Relaxed structures from a DFT study of AlH2(acac) adsorbed on Co(0001)

They can include metastable forms and reference structures, such as a clean host or a free molecule. Learned potentials proposed many of the starting structures, and made any amorphous part.

A slab (AlC5Co64H9O2, net moment 102.7 μB), relaxed in rev-vdW-DF2 with the first 32 atoms held:
81
Lattice="9.913 0 0 -4.9565 8.5849 0 0 0 25" pbc="T T F"
Co 0 1.431 6
Co 2.478 1.431 6
Co 4.957 1.431 6
Co 7.435 1.431 6
Co -1.239 3.577 6
Co 1.239 3.577 6
Co 3.717 3.577 6
Co 6.196 3.577 6
Co -2.478 5.723 6
Co 0 5.723 6
Co 2.478 5.723 6
Co 4.957 5.723 6
Co -3.717 7.87 6
Co -1.239 7.87 6
Co 1.239 7.87 6
Co 3.717 7.87 6
Co 1.239 0.715 8.001
Co 3.717 0.715 8.001
Co 6.196 0.715 8.001
Co 8.674 0.715 8.001
Co 0 2.862 8.001
Co 2.478 2.862 8.001
Co 4.957 2.862 8.001
Co 7.435 2.862 8.001
Co -1.239 5.008 8.001
Co 1.239 5.008 8.001
Co 3.717 5.008 8.001
Co 6.196 5.008 8.001
Co -2.478 7.154 8.001
Co 0 7.154 8.001
Co 2.478 7.154 8.001
Co 4.957 7.154 8.001
Co 0.006 1.435 10.033
Co 7.446 1.437 10.035
Co 1.242 3.573 10.033
Co 3.72 3.579 10.041
Co 6.196 3.573 10.042
Co -2.484 5.675 10.023
Co 2.485 5.727 10.027
Co -3.723 7.867 10.011
Co -1.197 7.893 10.014
Co 1.254 7.869 10.024
Co 3.734 7.868 10.034
Co 2.496 1.421 10.062
Co 4.95 1.423 10.052
Co -1.231 3.582 10.055
Co -0.01 5.73 10.057
Co 4.972 5.728 10.056
Co -2.442 7.14 11.819
Co 1.225 0.718 11.962
Co 6.211 0.723 11.954
Co 8.67 0.733 11.98
Co 4.932 2.837 11.972
Co 0.001 2.867 11.979
Co 2.464 2.86 11.979
Co 7.434 2.862 11.981
Co 1.24 5.003 11.959
Co 3.68 4.993 11.971
Co 0.038 7.182 12.038
Co 2.482 7.158 11.963
Co 4.93 7.18 12.038
Co 3.695 0.706 12.118
Co 6.115 4.939 12.061
Co -1.243 5.021 12.066
H 4.552 7.196 13.559
H 6.059 4.892 13.739
O -1.705 6.245 13.748
Al -3.553 6.622 13.884
C -0.624 7.156 13.94
C -1.092 8.527 14.268
H 4.66 0.668 14.469
H 0.731 5.582 14.585
C 2.651 0.216 14.925
C 0.401 6.583 14.904
H 1.282 7.237 14.965
H 1.441 1.967 15.106
O -3.276 7.923 15.104
H 3.193 2.272 15.32
C 2.38 1.563 15.519
H -0.051 6.502 15.912
H 2.237 1.453 16.606

A slab (AlC5Co64H9O2, net moment 102.4 μB), relaxed in rev-vdW-DF2 with the first 32 atoms held:
81
Lattice="9.913 0 0 -4.9565 8.5849 0 0 0 25" pbc="T T F"
Co 0 1.431 6
Co 2.478 1.431 6
Co 4.957 1.431 6
Co 7.435 1.431 6
Co -1.239 3.577 6
Co 1.239 3.577 6
Co 3.717 3.577 6
Co 6.196 3.577 6
Co -2.478 5.723 6
Co 0 5.723 6
Co 2.478 5.723 6
Co 4.957 5.723 6
Co -3.717 7.87 6
Co -1.239 7.87 6
Co 1.239 7.87 6
Co 3.717 7.87 6
Co 1.239 0.715 8.001
Co 3.717 0.715 8.001
Co 6.196 0.715 8.001
Co 8.674 0.715 8.001
Co 0 2.862 8.001
Co 2.478 2.862 8.001
Co 4.957 2.862 8.001
Co 7.435 2.862 8.001
Co -1.239 5.008 8.001
Co 1.239 5.008 8.001
Co 3.717 5.008 8.001
Co 6.196 5.008 8.001
Co -2.478 7.154 8.001
Co 0 7.154 8.001
Co 2.478 7.154 8.001
Co 4.957 7.154 8.001
Co 0 1.423 10.027
Co 2.489 1.437 10.049
Co 4.961 1.433 10.044
Co 7.439 1.429 10.029
Co 1.238 3.523 10.007
Co 6.193 3.581 10.031
Co -0.018 5.725 10.017
Co 2.508 5.734 10.038
Co 4.966 5.722 10.028
Co -3.706 7.862 10.029
Co -1.233 7.874 10.035
Co 1.251 7.864 10.031
Co 3.72 7.859 10.031
Co -1.228 3.594 10.054
Co 3.708 3.586 10.077
Co -2.457 5.715 10.062
Co 1.222 4.958 11.829
Co 1.237 0.715 11.958
Co 3.719 0.724 11.98
Co 6.185 0.724 11.98
Co 8.668 0.713 11.96
Co -0.063 2.836 12.043
Co 4.964 2.854 11.986
Co 7.42 2.852 11.952
Co 6.224 5.006 11.97
Co -2.469 7.17 11.975
Co 0.003 7.163 11.951
Co 2.466 7.193 12.038
Co 4.982 7.174 11.958
Co 2.479 2.871 12.067
Co -1.218 5.019 12.12
Co 3.813 5.031 12.058
H 2.648 7.524 13.559
O 1.644 3.891 13.733
H 3.893 5.076 13.73
C 0.316 3.406 13.93
Al 2.239 5.683 13.878
C -0.638 4.499 14.263
H -1.663 4.171 14.467
H 1.009 1.449 14.578
C 0.306 2.234 14.898
C -0.266 5.684 14.924
H -0.7 1.796 14.963
O 0.981 6.078 15.112
H -1.169 7.612 15.116
H -2.317 6.251 15.311
C -1.296 6.594 15.519
H 0.606 2.589 15.903
H -1.135 6.653 16.608

A slab (AlC5Co64H9O2, net moment 102.1 μB), relaxed in rev-vdW-DF2 with the first 32 atoms held:
81
Lattice="9.913 0 0 -4.9565 8.5849 0 0 0 25" pbc="T T F"
Co 0 1.431 6
Co 2.478 1.431 6
Co 4.957 1.431 6
Co 7.435 1.431 6
Co -1.239 3.577 6
Co 1.239 3.577 6
Co 3.717 3.577 6
Co 6.196 3.577 6
Co -2.478 5.723 6
Co 0 5.723 6
Co 2.478 5.723 6
Co 4.957 5.723 6
Co -3.717 7.87 6
Co -1.239 7.87 6
Co 1.239 7.87 6
Co 3.717 7.87 6
Co 1.239 0.715 8.001
Co 3.717 0.715 8.001
Co 6.196 0.715 8.001
Co 8.674 0.715 8.001
Co 0 2.862 8.001
Co 2.478 2.862 8.001
Co 4.957 2.862 8.001
Co 7.435 2.862 8.001
Co -1.239 5.008 8.001
Co 1.239 5.008 8.001
Co 3.717 5.008 8.001
Co 6.196 5.008 8.001
Co -2.478 7.154 8.001
Co 0 7.154 8.001
Co 2.478 7.154 8.001
Co 4.957 7.154 8.001
Co 2.475 1.433 10.03
Co 4.959 1.43 10.028
Co -1.239 3.577 10.047
Co 6.201 3.571 10.031
Co 2.488 5.649 9.99
Co -2.47 5.722 10.032
Co 4.946 5.729 10.027
Co -1.237 7.868 10.028
Co 1.202 7.891 10.003
Co 3.788 7.899 9.988
Co -0.008 1.436 10.056
Co 7.438 1.415 10.07
Co 1.231 3.582 10.057
Co 3.724 3.584 10.06
Co 0.015 5.727 10.069
Co -3.72 7.86 10.06
Co 2.533 7.127 11.707
Co 1.238 0.719 11.967
Co 3.693 0.729 11.954
Co 6.169 0.747 12.047
Co -0.006 2.865 11.985
Co 2.474 2.861 11.967
Co 4.961 2.86 11.963
Co 7.44 2.869 11.984
Co -1.244 4.999 11.984
Co 6.203 5.003 11.95
Co -2.474 7.151 11.963
Co -0.04 7.159 12.045
Co 8.652 0.7 12.065
Co 1.242 5.036 12.064
Co 3.726 5.002 12.117
Co 4.969 7.147 12.117
H 6.107 0.849 13.658
H -0.168 7.15 13.656
Al 1.596 7.651 13.813
C 4.414 6.03 13.966
C 3.191 5.24 14.078
O 1.962 5.869 14.148
C 4.487 7.485 14.073
O 3.324 8.23 14.13
H 5.307 5.516 14.342
H 0.78 0.55 14.684
H 2.397 3.325 14.678
H 4.178 3.451 14.811
H -3.389 7.533 14.819
C 3.232 3.997 14.935
C -4.338 8.075 14.938
H 3.119 4.286 15.997
H 5.26 8.024 15.997

A slab (AlC5Co64H9O2, net moment 102.6 μB), relaxed in rev-vdW-DF2 with the first 32 atoms held:
81
Lattice="9.913 0 0 -4.9565 8.5849 0 0 0 25" pbc="T T F"
Co 0 1.431 6
Co 2.478 1.431 6
Co 4.957 1.431 6
Co 7.435 1.431 6
Co -1.239 3.577 6
Co 1.239 3.577 6
Co 3.717 3.577 6
Co 6.196 3.577 6
Co -2.478 5.723 6
Co 0 5.723 6
Co 2.478 5.723 6
Co 4.957 5.723 6
Co -3.717 7.87 6
Co -1.239 7.87 6
Co 1.239 7.87 6
Co 3.717 7.87 6
Co 1.239 0.715 8.001
Co 3.717 0.715 8.001
Co 6.196 0.715 8.001
Co 8.674 0.715 8.001
Co 0 2.862 8.001
Co 2.478 2.862 8.001
Co 4.957 2.862 8.001
Co 7.435 2.862 8.001
Co -1.239 5.008 8.001
Co 1.239 5.008 8.001
Co 3.717 5.008 8.001
Co 6.196 5.008 8.001
Co -2.478 7.154 8.001
Co 0 7.154 8.001
Co 2.478 7.154 8.001
Co 4.957 7.154 8.001
Co 0.001 1.433 10.035
Co 2.484 1.434 10.036
Co 4.96 1.423 10.029
Co 6.196 3.541 10.018
Co 1.245 3.578 10.035
Co -2.425 5.735 9.987
Co 4.918 5.735 9.978
Co -3.711 7.864 10.039
Co -1.235 7.874 10.037
Co 1.248 7.859 10.037
Co 3.714 7.881 10.036
Co 7.44 1.446 10.052
Co -1.251 3.595 10.096
Co 3.732 3.589 10.057
Co -0.006 5.703 10.077
Co 2.492 5.712 10.061
Co 6.19 5.076 11.768
Co 1.238 0.706 11.971
Co 3.703 0.691 11.972
Co 6.202 0.69 11.969
Co 8.675 0.712 11.969
Co 4.911 2.782 12.02
Co 0.01 2.857 11.972
Co 2.459 2.852 11.969
Co 1.26 5.008 11.981
Co -2.478 7.14 11.983
Co 2.487 7.149 11.989
Co 0.017 7.156 11.969
Co 4.95 7.162 11.965
Co 7.409 2.875 12.064
Co 3.755 5.008 12.105
Co -1.262 5.023 12.228
H 4.84 2.532 13.633
H 3.669 4.931 13.667
Al 5.525 4.174 13.847
O 7.242 3.403 14.097
C -1.542 4.191 14.128
H -0.149 2.535 14.338
C -1.72 5.619 14.374
H -0.813 6.193 14.579
C -0.375 3.511 14.807
H 0.529 4.136 14.785
C -2.9 6.155 14.946
O 5.885 5.5 15.042
H -3.705 8.117 15.094
H -1.947 8.034 15.433
C -2.905 7.517 15.561
H -0.651 3.311 15.86
H -3.147 7.432 16.633

A slab (AlC5Co64H9O2, net moment 102.7 μB), relaxed in rev-vdW-DF2 with the first 32 atoms held:
81
Lattice="9.913 0 0 -4.9565 8.5849 0 0 0 25" pbc="T T F"
Co 0 1.431 6
Co 2.478 1.431 6
Co 4.957 1.431 6
Co 7.435 1.431 6
Co -1.239 3.577 6
Co 1.239 3.577 6
Co 3.717 3.577 6
Co 6.196 3.577 6
Co -2.478 5.723 6
Co 0 5.723 6
Co 2.478 5.723 6
Co 4.957 5.723 6
Co -3.717 7.87 6
Co -1.239 7.87 6
Co 1.239 7.87 6
Co 3.717 7.87 6
Co 1.239 0.715 8.001
Co 3.717 0.715 8.001
Co 6.196 0.715 8.001
Co 8.674 0.715 8.001
Co 0 2.862 8.001
Co 2.478 2.862 8.001
Co 4.957 2.862 8.001
Co 7.435 2.862 8.001
Co -1.239 5.008 8.001
Co 1.239 5.008 8.001
Co 3.717 5.008 8.001
Co 6.196 5.008 8.001
Co -2.478 7.154 8.001
Co 0 7.154 8.001
Co 2.478 7.154 8.001
Co 4.957 7.154 8.001
Co 2.489 1.425 10.036
Co 4.966 1.425 10.044
Co 7.44 1.418 10.031
Co 1.236 3.552 10.017
Co 3.723 3.582 10.03
Co 6.202 3.574 10.03
Co -2.48 5.719 10.03
Co -0.042 5.74 10.008
Co 2.507 5.737 10.037
Co 4.956 5.724 10.032
Co -3.713 7.875 10.03
Co 3.725 7.871 10.028
Co 0.007 1.446 10.061
Co -1.216 3.571 10.054
Co 1.247 7.847 10.078
Co -1.225 7.868 10.051
Co 1.196 5.014 11.827
Co 1.26 0.714 11.976
Co 3.728 0.708 11.982
Co 6.195 0.719 11.987
Co 8.689 0.738 11.968
Co 4.961 2.844 11.979
Co 7.42 2.848 11.954
Co 2.491 2.858 11.954
Co -1.289 4.961 12.044
Co 3.75 4.974 12.034
Co 6.194 5 11.965
Co -2.48 7.149 11.96
Co 4.99 7.161 11.959
Co 0.024 2.872 12.12
Co 0.009 7.143 12.067
Co 2.549 7.221 12.059
H 4.142 4.976 13.552
O 0.478 5.915 13.734
H 2.631 7.266 13.732
C -0.607 5.01 13.934
Al 2.329 5.532 13.876
C -0.139 3.637 14.268
H -0.937 2.915 14.475
H -1.952 6.591 14.582
C 1.074 3.363 14.925
C -1.624 5.59 14.903
H -2.507 4.939 14.971
H 2.285 1.612 15.111
O 2.046 4.24 15.103
H 0.533 1.307 15.324
C 1.346 2.017 15.521
H -1.165 5.673 15.907
H 1.488 2.129 16.608

A slab (AlC5Co64H9O2, net moment 102.4 μB), relaxed in rev-vdW-DF2 with the first 32 atoms held:
81
Lattice="9.913 0 0 -4.9565 8.5849 0 0 0 25" pbc="T T F"
Co 0 1.431 6
Co 2.478 1.431 6
Co 4.957 1.431 6
Co 7.435 1.431 6
Co -1.239 3.577 6
Co 1.239 3.577 6
Co 3.717 3.577 6
Co 6.196 3.577 6
Co -2.478 5.723 6
Co 0 5.723 6
Co 2.478 5.723 6
Co 4.957 5.723 6
Co -3.717 7.87 6
Co -1.239 7.87 6
Co 1.239 7.87 6
Co 3.717 7.87 6
Co 1.239 0.715 8.001
Co 3.717 0.715 8.001
Co 6.196 0.715 8.001
Co 8.674 0.715 8.001
Co 0 2.862 8.001
Co 2.478 2.862 8.001
Co 4.957 2.862 8.001
Co 7.435 2.862 8.001
Co -1.239 5.008 8.001
Co 1.239 5.008 8.001
Co 3.717 5.008 8.001
Co 6.196 5.008 8.001
Co -2.478 7.154 8.001
Co 0 7.154 8.001
Co 2.478 7.154 8.001
Co 4.957 7.154 8.001
Co -0.001 1.423 10.027
Co 2.479 1.433 10.032
Co 4.966 1.431 10.023
Co 7.445 1.43 10.033
Co -1.23 3.593 10.044
Co 1.245 3.567 10.008
Co 3.72 3.58 10.04
Co 6.203 3.574 10.025
Co -0.009 5.715 10.049
Co 4.963 5.721 10.04
Co -3.708 7.861 10.038
Co -1.261 7.869 10.02
Co 1.256 7.857 10.045
Co -2.458 5.73 10.069
Co 2.49 5.747 10.051
Co 3.712 7.862 10.053
Co 3.711 0.753 11.945
Co 0.012 2.849 11.948
Co 1.261 4.974 11.94
Co -0.042 7.212 11.916
Co 1.243 0.707 11.961
Co 6.212 0.75 11.955
Co 8.692 0.722 11.976
Co 2.479 2.851 11.989
Co 4.966 2.866 11.97
Co 7.437 2.855 11.958
Co 3.733 5 12.006
Co 6.187 5.001 11.961
Co 4.982 7.144 11.972
Co -1.245 4.968 12.096
Co -2.455 7.14 12.108
Co 2.513 7.193 12.121
H 2.409 4.276 12.976
H 2.541 7.375 13.793
Al 1.11 6.376 13.904
C -1.657 6.938 14.012
O -0.346 7.469 13.971
C -1.692 5.472 14.263
H -2.697 5.057 14.398
H 2.435 0.242 14.654
C -0.675 4.724 14.884
H -3.575 7.409 14.923
C -2.536 7.765 14.94
H -0.194 2.643 14.979
O 0.556 5.169 15.104
H 7.971 2.992 15.164
C -0.93 3.344 15.403
H -2.144 7.672 15.972
H -0.785 3.346 16.496
